Simulation summary

Formula; Symmetry; System; Theory; Remark; Result
K2CdGeSe4; -; film, in (100) orientation,, ~8 Å thick, indexed on the ordered crystal's axes, outermost Se replaced by S; LDA; -; valence band maximum below the vacuum level 5.8 eV
Co6BGe2; P-62m; -; HLE17; -; "DOS within ~0.4 eV of EF 0.872 states/eV per atom; spin polarisation near the Fermi level -71.54 %; maximum spin magnetic moment on a single atom 1.271 Bohr magnetons"
KRuS3; R-3m; -; GGA-PBEsol; -; E_f -0.6 eV per atom
Ra2Sn; Fm-3m; (111)-oriented surface, 19.6-Å-thick slab; HSEsol; -; valence band maximum below the vacuum level 2.2 eV
Cs2NiPdC4N4Br2; I4/mmm; -; PBEsol+SOC; -; net magnetization 0.1 μ_B/atom
ordered Sr0.75Ca0.25O; Cmmm; oxygen-site phosphorus (PO) (next to 2 Ca and 4 Sr), 1 out of 16; MGGAC; -; "total spin magnetic moment of the cell 0.998 Bohr magnetons; maximum spin magnetic moment on a single atom 0.347 Bohr magnetons"
Nb4VGe3; I4/mcm; (101)-oriented surface, 11.2-Å-thick slab; HSE12s; -; calculated bandgap 0.0 eV
Mg2Ti4CN; P-3m1; (11-20)-oriented surface, 7.6-Å-thick slab; HSE; doubtful: it includes the strain energy of another functional's geometry; γ_surf 2.1 J m-2
Fe6GaAl; P4/mmm; Ge substituting for Al, 1 in 4; r²SCAN-L; doubtful: it includes the strain energy of another functional's geometry; substitutional energy 0.5 eV
stibioclaudetite (SbAsO3); P21/c; Zn substituting for Sb, 1 in 8; r²SCAN+rVV10; -; "calculated widest DOS gap near the Fermi level EF 3.171 eV; calculated energy gap between occupied and unoccupied states 0.564 eV"
CaMg3; P63/mmc; (10-11)-oriented surface, 11.8-Å-thick slab; HISS; -; DOS within ~0.2 eV of EF 0.532 states/eV per atom
RuIr2Si2; P-3m1; (11-20)-oriented surface, 11.9-Å-thick slab; MACE-MPA-0 (machine-learned potential); -; γ_surf 2.3 J m-2